bare monoclinic HfO2(001), surface O atom (bonded to 2 Hf; level with the adsorbate-free surface's top heavy atom) beside reacted Cl2 (split into Cl (on Hf) and Cl (on O)), coverage 0.95 per nm² / r2SCAN+rVV10 (remark: the surface is metastable, as it has a lower form; other products may be lower) / minimum O–Hf bond length 1.96 Å / longest O–Hf bond length 1.97 Å